First-principles data

all-amorphous HfO$_{2}$-on-In$_{2}$O$_{3}$ stack, model's 18 O atoms bonded to three In in the amorphous In2O3 in a stack | PBEsol on HSE06 geometries (remark: atoms' shifts narrowly missed their lab check; one small model of the interface) | mean initial-state O 1s binding-energy shift (relative to the mean line inside the amorphous In2O3) -0.30 eV | lowest initial-state O 1s binding-energy shift (relative to the mean line inside the amorphous In2O3) -0.84 eV | highest initial-state O 1s binding-energy shift (relative to the mean line inside the amorphous In2O3) 0.07 eV
cubic Nb (Im$\bar{3}$m, no. 229), free-standing 1.17 nm thick (110) film, 5 ML, T = 300 K, I ∥ [1$\bar{1}$$\bar{1}$] | RPBE on rescaled r2SCAN geometries (remark: not checked against measurements) | ballistic conductance per width 20.5 G₀/nm | ballistic conductance per cross-sectional area 1.34 ×10¹⁵ S/m² | ratio to the bulk's ballistic conductance per area 0.732 | ratio to the bulk's conductivity (at the same constant relaxation time) 0.605
bare TiN(100), ordered monolayer of the phosphonic acid C18H39O3P (R-PO(OH)2 → RPO3* + H2, R = octadecyl), 4.48 molecules per nm², 2 per cell | optB88-vdW on rev-vdW-DF2 geometries (remark: this kind of calculation missed its lab check; such changes were mostly too negative; noisy by about 0.05 eV; includes a rearrangement of the surface) | change in work function on coating 0.65 eV
cubic Rh (Fm$\bar{3}$m, no. 225), Ca on Rh's site at the intrinsic stacking fault on (111) | RPBE on r2SCAN geometries (remark: not checked against measurements) | segregation energy (on the site nearest the fault plane, negative if bound) -0.210 eV
Ir (fcc) sigma-7 (321)[$\bar{1}$11] symmetric tilt grain boundary with P solute, on an Ir site at a distance of 0.8 Å from the grain boundary plane, 1 solute atom per 0.83 nm² of boundary | r²SCAN (remark: this method missed its lab check; the solute relaxes over 1 Å off that site) | segregation energy from a substitutional site in bulk Ir (negative if bound) -1.49 eV
amorphous WO3 with 4.1 OH per nm² (a model of tungsten's native oxide), HfCl4 adsorbed on a full inhibitor layer of acetic acid (bound by AcOH + OH* → C2H3O2* + H2O; 3.4 per nm²), 1.46 nm² cell | transition-state theory on optB88-vdW//r2SCAN+rVV10 (remark: not checked against measurements; one patch of a glass that a learned potential made; with estimated vibrations) | Arrhenius activation energy of molecular desorption (250 °C) 1.37 eV | log10 of the rate constant of molecular desorption in s⁻¹ (150 °C) 1.9 | log10 of the rate constant of molecular desorption in s⁻¹ (250 °C) 5.1 | log10 of the rate constant of molecular desorption in s⁻¹ (350 °C) 7.2
metal-ferroelectric-metal stack of (111)-oriented Pca2_1 Hf$_{0.5}$Zr$_{0.5}$O$_{2}$ and Rh(111) electrodes at zero bias, 6 cation planes thick, ordered alloy, fcc Rh strained to fit the film, abrupt single-domain model, polarization counted from cubic fluorite, polarized from bottom to top, with one O vacancy just above cation plane 5 from the bottom (by its place in the cubic fluorite), on a site that is fourfold in the bulk, one per 45 Å², neutral cell | PBEsol on r2SCAN+rVV10 geometries (remark: not checked against measurements) | vacancy formation energy (relative to O2 at 0 K, uncorrected) 5.36 eV
GaP (F-43m), slip by 1/6[11-2] on (111), in the glide set, under 3% compressive strain along the plane's normal, counting the work against that constant stress | r²SCAN (remark: not checked against measurements) | unstable stacking fault energy (relaxed only along the normal) 1582 mJ/m² | fraction of the slip at the energy's maximum (relaxed only along the normal) 0.5 | greatest restoring stress (relaxed only along the normal) 23.31 GPa | fault energy after the whole slip (relaxed only along the normal) 69.8 mJ/m²
slab model of the orthorhombic Pca21 ZrO$_{2}$ (101) surface (free-standing, 8 cation layers), polar along c, each face carrying 5 H$_{2}$O per 37 Å² surface cell | one-shot HSE06 on r2SCAN+rVV10 orbitals and geometries (remark: not checked against measurements) | energy of the crystal that it was cut from relative to the bulk monoclinic (P21/c) phase 62.4 meV per cation
the aqueous cleavage of the Si-Si bond of SiH3-SiH3 (a cluster model of silicon) by NH3, 3 further explicit waters, etchant at 1 mol/L, direct path with no adduct | r2SCAN-D4/SMD//B3LYP-D4 (remark: this method missed its lab check; no saddle was found, so a constrained structure stands in for it) | Gibbs energy of the first transition state relative to the separated reactants (Si-N forms and Si-Si breaks, 25 °C) 148.6 kJ/mol
amorphous hydrogenated silicon-rich nitride (SiN:H) with 13 atomic percent hydrogen (simulation cell Si$_{52}$N$_{56}$H$_{16}$), one H2O molecule | r2SCAN+rVV10 (remark: not checked against measurements; the glass is a bond-switching model; for the intact gas, which may also react with the glass; may be too low, as a cell with no path isn't counted) | barrier to permeation (highest point of the easiest path through the glass, relative to the free gas, median from one cell) 4.20 eV | barrier to permeation with zero-point energy (highest point of the easiest path through the glass, relative to the free gas, median from one cell) 4.28 eV | barrier to diffusion (highest point of the easiest path through the glass, relative to the lowest site, median from one cell) 4.82 eV | barrier to diffusion with zero-point energy (highest point of the easiest path through the glass, relative to the lowest site, median from one cell) 4.79 eV
SiBr* + H* → HBr* + Si* on Mo(110) | rev-vdW-DF2 (remark: not checked against measurements) | reaction energy (each species adsorbed separately) 1.53 eV